First-principles data

InScN2 in P3m1
functional: DFT (PBEsol)
electron effective mass: 0.20 m₀

β-GaSe in P63/mmc, -1.2% biaxial strain in the (0001) plane
functional: PBEsol+D3(BJ)
remark: doubtful
electron effective mass: 0.11 m₀
observed: unstrained GaSe (hexagonal, P63/mmc): electron mass 0.5 m_e (in the basal plane)